compound	space group	system	theory	remark	result
baddeleyite (ZrO₂)	-	O-site Se (Se_O), O sublattice position coordinated by 3 Zr atoms, mean separation 2.09 Å, total spin magnetization 0 μB (charge state +8), 1 μB (charge state +7)	DD-r2SCAN	it has rearranged away from the named sites; one charge is never the lowest (negative U); an unsure charge correction; such barriers missed their lab check, and real ones can be far lower	Marcus-theory energy barrier to electron capture, initial charge +8 0.66 eV
monoclinic HfO₂	P2₁/c, #14	Hf-site Sr next to interstitial Li (Sr_Hf–Liᵢ), total spin moment of 1 μB in the 0 charge state and 0 μB in the -1 charge state, with a metastable structure in the -1 charge state	r2SCAN	one charge is never the lowest (negative U); from an extrapolated curve; such barriers missed their lab check, and real ones can be far lower	Marcus-theory energy barrier to electron capture, initial charge 0 1.86 eV
diamond cubic Si	Fd3̄m, #227	C substitutional next to interstitial Fe (C_Si–Feᵢ), total spin moment of 3 μB in the +1 charge state and 2 μB in the 0 charge state, with a metastable structure in the 0 charge state	HISS	the pair isn't bound at some charges; such barriers missed their lab check, and real ones can be far lower	Marcus-theory energy barrier to electron capture, initial charge +1 0.00 eV
cubic In₂O₃	-	O-site As (As_O), N↑ − N↓ equivalent to 1 μB at q = +4 and 0 μB at q = +3	DD-r2SCAN	it has rearranged away from the named sites; one charge is never the lowest (negative U); such barriers missed their lab check, and real ones can be far lower	Marcus-theory energy barrier to electron capture, initial charge +4 0.08 eV